Rh2CoAl (P3m1) was studied in PBEsol, where its lowest optical phonon at the zone centre (negative if imaginary) equals 109.4 cm⁻¹.
Within PBEsol, PtAuAg2 (R-3m) is found to have a lowest optical phonon at the zone centre (negative if imaginary) of 39.00 cm⁻¹.
Within PET-OMAD-S (machine-learned potential), W2MoGe3Si3 (I4mm) is found to have a lowest optical phonon at the zone centre (negative if imaginary) of 94.71 cm⁻¹.
Fe3As (P6_3/mmc) was studied in MACE-MPA-0 (machine-learned potential), where its lowest optical phonon at the zone centre (negative if imaginary) equals 30.96 cm⁻¹.
Within PBEsol, Sn2AsTe (R-3m) is found to have a lowest optical phonon at the zone centre (negative if imaginary) of 60.64 cm⁻¹.
YNi2In (R-3m) was studied in PBEsol, where its lowest optical phonon at the zone centre (negative if imaginary) equals 98.91 cm⁻¹.
Within PBEsol, La4Bi2AsN2 (C2/m) is found to have a lowest optical phonon at the zone centre (negative if imaginary) of 33.93 cm⁻¹.
Within PET-OMAD-S (machine-learned potential), Ba2PdSn6 (P-3m1) is found to have a lowest optical phonon at the zone centre (negative if imaginary) of 30.16 cm⁻¹.
Within SevenNet-0 (machine-learned potential), Zr4InC2S (P-6m2) is found to have a lowest optical phonon at the zone centre (negative if imaginary) of 55.35 cm⁻¹.
Mg2Y3In (P-3m1) was studied in PBEsol, where its lowest optical phonon at the zone centre (negative if imaginary) equals 74.72 cm⁻¹.
Within PBEsol, Ti6Ni7 (R-3m) is found to have a lowest optical phonon at the zone centre (negative if imaginary) of 90.54 cm⁻¹.
Within PET-OMAD-S (machine-learned potential), HfTi2Ge2 (P4/mbm) is found to have a lowest optical phonon at the zone centre (negative if imaginary) of 80.18 cm⁻¹.
Within PET-MAD-S 1.6 (machine-learned potential), Y3ZnGa2 (P-3m1) is found to have a lowest optical phonon at the zone centre (negative if imaginary) of 50.41 cm⁻¹.
SrRhCoAs2 (I-4m2) was studied in PET-OMat-S (machine-learned potential), where its lowest optical phonon at the zone centre (negative if imaginary) equals 98.14 cm⁻¹.
Hf3Ru2Ni (P4/mmm) was studied in PBEsol, where its lowest optical phonon at the zone centre (negative if imaginary) equals 72.65 cm⁻¹.
SrLaIr2Ga2 (P-3m1) was studied in PBEsol, where its lowest optical phonon at the zone centre (negative if imaginary) equals 56.89 cm⁻¹.
Within PET-OMAD-S+D3(BJ) (machine-learned potential), GaAl2PSb2 (Imm2) is found to have a lowest optical phonon at the zone centre (negative if imaginary) of 58.19 cm⁻¹.
Within r2SCAN, Co3Ga2Al2 (R-3m) is found to have a lowest optical phonon at the zone centre (negative if imaginary) of 113.2 cm⁻¹.
Zn2Ga2Al3 (C2/m) was studied in PBEsol, where its lowest optical phonon at the zone centre (negative if imaginary) equals 48.52 cm⁻¹.
Within PBEsol, Nb4V2Mo3 (P-3m1) is found to have a lowest optical phonon at the zone centre (negative if imaginary) of 117.3 cm⁻¹.
Within PET-MAD-S 1.6 (machine-learned potential), Al3B2P4As (Cm) is found to have a lowest optical phonon at the zone centre (negative if imaginary) of 110.9 cm⁻¹.
Sc2S2Te (Immm) was studied in MACE-MPA-0 (machine-learned potential), where its lowest optical phonon at the zone centre (negative if imaginary) equals 48.33 cm⁻¹.
Within PBEsol, Ta2V2C3 (C2/m) is found to have a lowest optical phonon at the zone centre (negative if imaginary) of 143.3 cm⁻¹.
Within MACE-MPA-0 (machine-learned potential), Ta8Nb (I4/mmm) is found to have a lowest optical phonon at the zone centre (negative if imaginary) of 65.46 cm⁻¹.